Computed values

| compound | symmetry | case | functional | remark | result |
|---|---|---|---|---|---|
| NiGa2Al | P21/m | neutral Al vacancy, 24-atom cell, from the pure elements | PET-OMat-S (machine-learned potential) | - | defect formation energy 0.72 eV |
| Pt<sub>8</sub>In | No. 139 | - | DFT-PBEsol | - | volume 15.4 Å³/atom |
| Ti5Ni6Al | Immm | (001) surface, 12.0 Å film | MACE-MPA-0 (machine-learned potential) | - | surface energy 1.88 J/m2 |
| Ta3W5 | P4/mmm | (110) surface, 11.3 Å film | HISS | - | density of states within about 0.2 eV of the Fermi level 0.514 states/eV per atom |
| MoTiTe<sub>4</sub> | No. 187 | neutral antisite Te on the Ti sublattice (Te<sub>Ti</sub>), 24-atom cell, from the pure elements | MACE-MPA-0 (machine-learned potential) | doubtful: it includes the strain energy of another functional's geometry | defect formation energy 3.10 eV |
| Ir3Si7 | Im-3m | neutral Si vacancy (next to 3 Ir and 1 Si), 40-atom cell, Ir-rich | DFT-PBEsol | - | defect formation energy 1.63 eV |
| TiSi<sub>2</sub>C<sub>3</sub> | No. 44 | (010) surface, 9.6 Å film | G0W0+BSE | - | binding energy of the lowest direct exciton 0.492 eV; energy of the lowest bright exciton 0.815 eV |
| CaNi4Sn6 | I-42m | (001) surface, 4.7 Å film | DFT-PBEsol | - | work function 4.26 eV |
| CoTeMoO<sub>6</sub> | - | neutral Mo-site vacancy (V<sub>Mo</sub>) in a sheet, 36-atom cell | DFT-r2SCAN | not the ground state; doubtful | electron affinity 4.88 eV |
| tetrapalladium sulfide | No. 114 | - | TM | - | density of states within about 0.4 eV of the Fermi level 0.601 states/eV per atom |
| ilmenite-type zinc metagermanate | - | Bi-on-Zn substitution (Bi<sub>Zn</sub>), 1 in 8 | DFT-r2SCAN | - | substitution energy 4.49 eV |
| Mg<sub>4</sub>ZnIn<sub>5</sub> | No. 2 | - | OFR2 | doubtful: it includes the strain energy of another functional's geometry | energy of formation -0.06 eV/atom |
| MgCd<sub>2</sub>ZnO<sub>4</sub> | No. 8 | N-on-O substitution (N<sub>O</sub>) (site 6 of 8), 12.5% N | r2SCAN+D3(BJ) | - | net spin moment of the cell 1 μB; largest spin moment on one atom 0.646 μB |
| Y<sub>4</sub>InSnC<sub>2</sub> | No. 187 | - | PET-OMAD-S (machine-learned potential) | - | volume 22.0 Å³/atom |
| ScNb<sub>2</sub>B<sub>6</sub> | No. 191 | (10-10) surface, 13.9 Å film | DFT-PBEsol | - | calculated band gap 0.00 eV |
| orthorhombic silver indium sulfide | - | (100) surface, 7.0 Å film | HSEsol | - | ionization energy 6.49 eV |
| LaCuO3 | R-3c | In substituting for Cu, 1 in 8 | DFT (LDA) | - | density of states within about 0.4 eV of the Fermi level 0.272 states/eV per atom |
| Cd2Hg4Se3Te3 | Cm | neutral Te vacancy (next to 1 Cd and 3 Hg), 36-atom cell, from the pure elements | DFT-r2SCAN | - | defect formation energy 1.49 eV |
| MgPt2Si2 | C2/m | (010) surface, 13.7 Å film | r2SCAN+SOC | - | work function 4.40 eV |
| YNbSi | No. 129 | (100) surface, 13.9 Å film | SCAN+rVV10 | doubtful: it includes the strain energy of another functional's geometry | surface energy 2.04 J/m2 |
| Ru<sub>3</sub>CoAgAl<sub>5</sub> | No. 8 | Pd-on-Ru substitution (Pd<sub>Ru</sub>) (next to 1 Ag, 7 Al, 2 Co and 4 Ru), 1 in 9 | DFT-HSE06 | - | density of states within about 0.4 eV of the Fermi level 0.253 states/eV per atom; spin polarisation near the Fermi level -0.58 %; net spin moment of the cell 8.638 μB; largest spin moment on one atom 2.479 μB |
| Ag<sub>7</sub>Al | No. 2 | neutral interstitial N atom (N<sub>i</sub>), 24-atom cell, Ag-rich | r2SCAN+rVV10 | - | defect formation energy 1.70 eV |
| Ba<sub>4</sub>SiGe | No. 166 | (11-20) surface, 11.1 Å film | DFT (LDA) | - | work function 2.61 eV |
| HfIr<sub>3</sub>B<sub>4</sub> | No. 176 | neutral antisite Hf on the Ir sublattice (Hf<sub>Ir</sub>), 32-atom cell | r2SCAN+D3(BJ) | - | density of states within about 0.4 eV of the Fermi level 0.252 states/eV per atom |
| L12 CrNi<sub>3</sub> | - | neutral interstitial O atom (O<sub>i</sub>), 32-atom cell | MS0 | - | density of states within about 0.4 eV of the Fermi level 0.915 states/eV per atom; spin polarisation near the Fermi level 46.19 %; net spin moment of the cell 21.12 μB; largest spin moment on one atom 2.801 μB |
| Pt12Co2Ni | I4/m | - | EAM (force field) | - | elastic constant C44 99.60 GPa; highest zone-centre vibration of the computed cell 203.7 cm⁻¹; energy of mixing from Pt4Ni and Pt4Co in the I4/m structure -0.015 meV/atom; Poisson's ratio (Hill average) 0.377; longitudinal speed of sound in a polycrystal 4.427 km/s; transverse speed of sound in a polycrystal 1.968 km/s |
| rock-salt cadmium sulfide | No. 225 | Sb-on-Cd substitution (Sb<sub>Cd</sub>), 25% Sb | rMGGAC | doubtful: the moment doesn't fit the electron count, so bands are partly filled on this k-mesh | net spin moment of the cell 0.563 μB; largest spin moment on one atom 0.157 μB |
| K<sub>5</sub>H<sub>4</sub>F | No. 71 | - | DFT (LDA) | doubtful: it includes the strain energy of another functional's geometry | energy of formation -0.82 eV/atom |
| Y<sub>2</sub>Hf<sub>3</sub>Zn<sub>2</sub> | No. 160 | In-on-Zn substitution (In<sub>Zn</sub>) (next to 4 Hf, 4 Y and 3 Zn), 1 in 8 | DFT-r2SCAN | - | substitution energy -0.06 eV |
| Ti<sub>2</sub>Ir<sub>13</sub>Rh | No. 132 | middle pair | DFT-r2SCAN | - | density of states within about 0.4 eV of the Fermi level 0.710 states/eV per atom; interaction energy of the pair (negative for attraction) 0.024 eV |
| FeTeSe | No. 10 | neutral Se-site vacancy (V<sub>Se</sub>), 24-atom cell | DFT-HSE06 | doubtful: the k-points may have missed a band edge, or a crossing of bands | calculated widest gap near the Fermi level 0.340 eV; calculated gap between filled and empty levels 0.340 eV |
| BaScAuS<sub>3</sub> | No. 63 | - | mBEEF | - | calculated widest gap near the Fermi level 1.635 eV; calculated gap between filled and empty levels 1.635 eV |